At the PET-OMAD-S (machine-learned potential) level, the (11-20) surface of Nb4InC2Se (P-6m2) (4.8 Å film) shows a surface energy γ of 2.08 J m-2. At the TM level, the (100) surface of CaPtH4 (Immm) (5.8 Å film) shows an ionization potential of 4.86 eV. At the DFT-PBEsol level, Au substituting for Hg (Au_Hg) (4-fold site) in tetragonal Cs5Hg19 (I4/m) (1 in 19) shows a substitutional energy of 0.11 eV. According to hybrid DFT (HSE06), LaPdNiGe2 (P4/nmm) (remark: doubtful: it includes the strain energy of another functional's geometry) has a heat of formation of -0.89 eV/atom. According to N12, Bi substituting for W (Bi_W) in cubic WMnFe4 (F-43m) (1 in 4) has an average DOS within approximately ±0.4 eV of the Fermi level of 1.207 states/eV per atom, a DOS spin polarization near EF of -11.67 %, a net spin magnetization integrated over the cell of 35.96 μB and a largest local spin magnetic moment μ_spin of 2.880 μB. According to HSE06+D3, a 2D sheet of monoclinic ZrSSe (P2/m) (3 layers) has a calculated Eg^dir of 1.379 eV. According to PBEsol+DMFT, the (100) facet of tetragonal CrP (I4_1md) (7.5 Å film) has a largest paramagnetic-state d-shell local moment at long times of 3.627 μB and a largest instantaneous d-shell magnetic moment of 3.835 μB. According to DFT (r2SCAN), K3Ag2F7 (Ccce) has a heat of formation of -2.18 eV/atom. According to hybrid DFT (HSE06), the (110) facet of monoclinic Sc6Se5 (C2/m) (10.8 Å film) has an average DOS within approximately ±0.2 eV of the Fermi level of 0.416 states/eV per atom. At the hybrid DFT (HSE06) level, monoclinic Ba5SrS6 (C2/m) (remark: doubtful) shows an electron band mass of 0.43 m_e. According to rev-vdW-DF2, Au substituting for Cu (Au_Cu) in tetragonal Ag2CuSnSe4 (I-4) (1 in 4) has an average DOS within approximately ±0.4 eV of the Fermi level of 0.530 states/eV per atom. At the DFT (r2SCAN) level, the (100) facet of orthorhombic Co3Si (Pmmn) (5.9 Å film) shows a mean nearest-neighbour distance of 2.400 Å, a slab thickness d between the centres of the outermost atoms of 4.238 Å and a shortest interatomic distance of 2.382 Å.